Simulation summary

TiMoTe4, sheet, on the lattice of WMoTe4 by PBE -> work function 4.87 eV
ZrSnSe4, 2D sheet by PW91 -> work function 5.94 eV
Ti2Sn2S7Se, sheet by PBEsol -> work function 6.10 eV
ZrSnSSe3, 2D sheet, +3.6% uniaxial strain along the shortest lattice vector by PBE (remark: doubtful) -> work function 6.08 eV
GeSc2Te4, 2D sheet by HSE03 (remark: doubtful: the k-mesh, or the interpolation on it, may be too coarse) -> work function 4.84 eV
TiTe2, sheet by PBEsol -> work function 4.89 eV
NbWTe4, 2D sheet, in-plane ε_xx = ε_yy = +1% by PBE -> work function 4.95 eV
NbSSe, 2D sheet, in-plane ε_xx = ε_yy = +1.5% by r²SCAN (remark: doubtful) -> work function 5.80 eV
AgF2, sheet by MS2 -> work function 6.76 eV
MoS2, 2D sheet, in-plane ε_xx = ε_yy = +1% by PBEsol -> work function 5.80 eV
WMo3Se12, sheet by revPBE -> work function 4.69 eV
NiO, 2D sheet, in-plane ε_xx = ε_yy = +0.75% by HSE03 (remark: doubtful: this k-mesh is coarse for a metal) -> work function 4.84 eV